| compound | system | functional | remark | result |
|---|---|---|---|---|
| initially clean MgO(100) with 8.5 adsorbed HF molecules per nm² | 1.41 nm² cell | r²SCAN+rVV10 | a rebuilt layer, which a real surface needn't reach | mean net Bader charge before modification, lifted surface O atoms bonded to 2 added H atoms -1.74 e; average Bader atomic charge after the modification, for lifted surface O bonded to 2 of the added H -1.25 e; initial mean length of the O–Mg back bonds that survive modification, for surface O that ends up lifted and bonded to 2 added H 2.098 Å; ⟨d(O–Mg)⟩ after modification (unbroken back bonds, lifted surface O bound to 2 added H) 2.113 Å |
| fluorinated α-Al2O3 (0001) surface with 15.3 bridging F/nm², after uptake of 5.8 HF/nm² | 1.37 nm² cell | r²SCAN+rVV10 | a rebuilt layer, which a real surface needn't reach | mean net Bader charge before modification, lifted surface Al atoms bonded to 2 added F atoms 2.62 e; average Bader atomic charge after the modification, for lifted surface Al bonded to 2 of the added F 2.64 e; mean length of the intact back bonds to F, O before the modification (lifted surface Al bonded to 2 F of the added atoms) 1.798 Å; mean length of the intact back bonds to F, O after the modification (lifted surface Al bonded to 2 F of the added atoms) 1.830 Å |